crystal, space group, functional, result
C10H14CrN2NaO8, "C2/c, monoclinic", HSE06, computed E_g (direct) 5.51 eV
Tl2PbBr4, "Pbam, orthorhombic", HSE06, computed E_g (direct) 3.45 eV; computed E_gap with SO coupling 2.89 eV; computed minimum direct band gap with spin-orbit coupling 2.95 eV
Zn2HfO4, "C2/m, monoclinic", GW (G0W0 from r2SCAN), computed E_g (direct) 5.12 eV; VBM quasiparticle weight Z 0.78; spectral weight of the quasiparticle peak at the CBM 0.84; computed E_gap with SO coupling 5.12 eV; computed minimum direct band gap with spin-orbit coupling 5.12 eV
K(H2S)(SH), Cmc21, HSE06, computed E_g (direct) 4.77 eV; computed E_gap with SO coupling 4.76 eV